Computed values

Calculations on the (010) face of VK2Cl3F [Immm] (9.8-Å-thick slab) with r²SCAN (remark: not the ground state) yield an ionization energy of 3.23 eV.
Calculations on the (010) surface of Mg2Si [Pnma] (4.2 Å film) with HSE yield an ionization energy of 3.39 eV.
With HSE, we obtain for the (11-20) face of CdPb3Te4 [R-3m] (4.5-Å-thick slab) an ionization energy of 5.30 eV.
With HSE, we obtain for the (100) face of SnIn2ZnSb4 [I-42m] (9.6-Å-thick slab) an ionization energy of 5.13 eV.